Computed values

* Cr3B (space group Pm-3n): DFT (r2SCAN) modulus of rigidity 175 GPa, Young's modulus 440 GPa
* Ag7ZrF15 (space group Cm): DFT (r2SCAN) (remark: the magnetic order is undecided) maximum magnetic moment on an individual atom 0.50 μ_B, μ0M 0.01 T, magnitude of the spin polarization at the Fermi level 36 %, FM stabilisation energy against the most favourable competing order 0.0 meV per magnetic atom
* ScNaRb2Sb2 (space group P-4m2): hybrid DFT (HSE06) theoretical band gap 1.7 eV
* sodium triborate (space group C2221), no spin: r²SCAN+rVV10 theoretical lowest direct bandgap 6.10 eV
* RbSr2Cl5 (space group I4/mcm): evGW0 from r²SCAN evGW0 direct band gap 8.81 eV
* Cu4CaP2 (space group R-3m): DFT (PBE) magnetic moment per atom 0.0 μB/atom
* SbHCl2 (space group P21/m): r²SCAN+D4 magnetic moment per atom 0.0 μB/atom
* IrSeI (space group C2/m): r²SCAN+rVV10 volume 26 Å3/atom
* NaVWO6 (space group P-3): DFT (r2SCAN) magnetic moment per atom 0.0 μB/atom
* Bi2SrF8 (space group C2/m): DFT (r2SCAN) volume 14 Å3/atom
* vanadium phosphorus triselenide (space group P312): r²SCAN+rVV10 volume 21 Å3/atom
* 3R-copper indium oxide: DFT (PBE) ΔHf -1.1 eV atom⁻¹